Computed values

[r²SCAN+U+rVV10] HfVI6 in P-31m: mean electron mass = 2.70 electron masses
[r²SCAN] EuReH9 in P63/mmc: mean electron mass = 1.20 electron masses
[r²SCAN] Y6ZnSi2S14 in P3: mean electron mass = 0.86 electron masses
[r²SCAN] Li2MgTeSe4 in Imma: mean electron mass = 0.23 electron masses